{"formula": "Mn5Ge", "sg": "Cmmm", "xc": "r2SCAN, from the optical spectrum", "conduction-electron plasma energy [eV]": 3.69}